With a mean-field microkinetic model on RPBE//rev-vdW-DF2 (worse than guessing on published processes), we obtain for thermally driven molybdenum ALD on (110)-oriented Mo with (η5-C5H5)Mo(CO)3H, O2 and H2 dosed in that order (doses: 10 Pa for 2 s then 100 Pa for 10 s then 100 Pa for 10 s, with 5 s purges) (remark: this model missed its lab check; the model has no sink for the precursor's carbon, so any that stays limits growth; saturation is unsure, as dense layers rebuild the surface; self-limited growth, with solid Mo4O11 favoured) a net Mo deposition per ALD cycle at 200 °C of 12 atoms/nm². With a mean-field microkinetic model on rev-vdW-DF2 (worse than guessing on published processes), we obtain for thermal ALD, film: Mo3Si, starting surface: Mo3Si(110), Si-terminated, pulse sequence: MoI4, SiHCl3, H2 (doses: 10 Pa for 2 s then 100 Pa for 10 s then 100 Pa for 10 s, with 5 s purges) (remark: this model missed its lab check; growth from the precursor alone may be false; whether it grows is reversed if a metal atom can join or leave the film with one halogen; self-limited growth) a net Mo deposition per ALD cycle at 100 °C of 0.41 atoms/nm² and a net Si deposition per ALD cycle at 100 °C of 0.20 atoms/nm². Calculations on thermal atomic layer deposition of MoSi2 from MoOCl4 followed by SiH3Cl on the Si-terminated (112) surface of tetragonal MoSi2 (doses: 10 Pa for 2 s then 100 Pa for 10 s, with 5 s purges) with a mean-field microkinetic model on optB88-vdW//rev-vdW-DF2 (worse than guessing on published processes) (remark: this model missed its lab check; some by-products' volatility is assumed; saturation is unsure, as dense layers rebuild the surface; no growth of MoSi2, with solid SiO2 favoured; that may be false, as this functional puts deposition too far uphill; not yet steady) yield a net Mo deposition per ALD cycle at 200 °C of 0.00 atoms/nm² and a net Si deposition per ALD cycle at 200 °C of 0.00 atoms/nm².